[rev-vdW-DF2] breakdown of RuO3(OH) already adsorbed on ruthenium (10-11) into RuO3* and OH*: Ru-O separation at the saddle point for the dissociating bond = 3.02 Å, magnitude of the imaginary vibrational wavenumber at the saddle point, slab kept rigid = 229 cm⁻¹, transition-state net Bader charge of the adsorbate = -1.84 e, ZPE difference between transition state and initial state = -0.06 eV
[ωB97M-V//ωB97X-D3(BJ)] the gas-phase dissociation GaCl(NMe2)⁺ → GaCl + NMe2⁺ (remark: not checked against measurements; a ground state's spin is unsure; the ion is taken intact, though it has a lower isomer): dissociation energy (T = 0 K) = 2.34 eV
[r²SCAN+rVV10] bare W(110), reaction MoCp2H2 → C10H11Mo* + H* (by C-H scission; MoCp2H2 = bis(cyclopentadienyl)dihydridomolybdenum) at a full inhibitor layer of butanethiol (bound by BuSH → C4H9* + S* + ½ H2; 2.7 per nm²), 1.48 nm² cell (remark: not checked against measurements; the inhibitors move aside, over an unknown barrier; the top may be a constrained point on the way into the layer): transition-state energy relative to the separated reactants = 0.37 eV
[transition-state theory on r²SCAN+rVV10] bare TiN(100), HfCl4 adsorbed on a full inhibitor layer of trimethoxy(propyl)silane (bound by Si(nPr)(OMe)3 → SiC5H13O2* + CH3O*; 1.7 per nm²), 1.78 nm² cell (remark: not checked against measurements; its electronic state is in doubt; with estimated vibrations): Arrhenius E_des for intact molecular desorption at 250 °C = 0.43 eV, log10 of the frequency factor for molecular desorption in s⁻¹ at 250 °C = 16.5, log10 of the first-order rate constant for molecular desorption in s⁻¹ at 150 °C = 11.3, log10 of the first-order rate constant for molecular desorption in s⁻¹ at 250 °C = 12.3, log10 of the first-order rate constant for molecular desorption in s⁻¹ at 350 °C = 12.9